Computed values

Compound, Space group, Method, Result
VCuAu, P4/nmm, r2SCAN, V 3d projected DOS at the Fermi level (states/eV per V atom) 0.96; Cu 3d projected DOS at the Fermi level (states/eV per Cu atom) 0.091; Au 5d projected DOS at the Fermi level (states/eV per Au atom) 0.12
NiPt₃Ga, "Cmcm, No. 63", r2SCAN, Ni 3d projected DOS at the Fermi level (states/eV per Ni atom) 1.02; Pt 5d projected DOS at the Fermi level (states/eV per Pt atom) 0.47; Ga 4s projected DOS at the Fermi level (states/eV per Ga atom) 0.052; Ga 4p projected DOS at the Fermi level (states/eV per Ga atom) 0.15
Fe3CoP2, Pmc21, r2SCAN, Fe 3d projected DOS at the Fermi level (states/eV per Fe atom) 0.22; Co 3d projected DOS at the Fermi level (states/eV per Co atom) 0.29; P 3p projected DOS at the Fermi level (states/eV per P atom) 0.037
Zr₂Ir₂Sn, "P4/mbm, No. 127", r2SCAN, Zr 4d projected DOS at the Fermi level (states/eV per Zr atom) 0.23; Ir 5d projected DOS at the Fermi level (states/eV per Ir atom) 0.14; Sn 5s projected DOS at the Fermi level (states/eV per Sn atom) 0.031; Sn 5p projected DOS at the Fermi level (states/eV per Sn atom) 0.14